Simulation summary

formula; space group; method; D(EF) with spin-orbit interaction [per eV per atom]
Pd8ZnSb2; Immm; r2SCAN; 0.28
BiMn(AsO4)2; I-4m2; r2SCAN+U; 0.32